formula & symmetry & system & method & average displacement of first-nearest-neighbor atoms away from the defect site [Å] & maximum atomic displacement in the host lattice [Å] \\
\hline
Y2MnNiO6 & C2/m & neutral Y vacancy, 40-atom cell & r2SCAN & 0.279 & 0.318 \\
V3SnO8 & P2 & neutral O vacancy (site 3 of 4), 24-atom cell & r2SCAN & 0.190 & 0.230 \\
Sc$_{3}$ZrPd$_{12}$ & P4/mmm, tetragonal & neutral missing palladium atom (site 4 of 5), supercell of 32 atoms & r2SCAN & -0.028 & 0.057 \\
Pd$_{6}$ZnBi & P4/mmm, tetragonal & neutral missing bismuth atom, supercell of 32 atoms & r2SCAN & -0.059 & 0.136 \\
BaMgSi & Pnma & neutral Si vacancy, 24-atom cell & r2SCAN & 0.161 & 0.230 \\
ScCu2Zn10 & P-1 & neutral Zn vacancy (12-fold site), 26-atom cell & r2SCAN & -0.042 & 0.157 \\
ScOsGe & P-62m & neutral Os vacancy, 27-atom cell & r2SCAN & -0.029 & 0.246 \\
ordered Sn$_{0.2}$Ge$_{0.4}$Si$_{0.4}$ & Imm2, orthorhombic & neutral missing tin atom (site 2 of 2), supercell of 30 atoms & r2SCAN & -0.360 & 0.455 \\
CsRb$_{2}$Ag$_{3}$As$_{2}$ & R$\bar{3}$m, rhombohedral & neutral antisite rubidium on the cesium sublattice, supercell of 32 atoms & r2SCAN & -0.007 & 0.014 \\
TaMnRuGa & F-43m & neutral Mn-on-Ru antisite, 32-atom cell & PBEsol & -0.038 & 0.043 \\
HfRhGe & P31m, trigonal & neutral missing germanium atom (next to 3 Hf and 6 Rh), supercell of 27 atoms & r2SCAN & -0.156 & 0.498 \\
ScCoNiGa & F$\bar{4}$3m, cubic & neutral antisite cobalt on the scandium sublattice, supercell of 32 atoms & r2SCAN & -0.151 & 0.182 \\